- Mn substituting for Ti at the (113) twin boundary in C54 TiSi2, 1.4 solute atoms per nm², with a the shortest axis and c the longest: DFT (r2SCAN) (remark: not checked against measurements) energy of segregation from the same kind of site in bulk TiSi2 to the most stable site (negative if bound) -0.98 eV